First-principles data

In3Al3PAs5 (P1), neutral As-on-In antisite (site 2 of 3), 36-atom cell by PBEsol → calculated widest gap near the Fermi level 0.528 eV, calculated gap between filled and empty levels 0.528 eV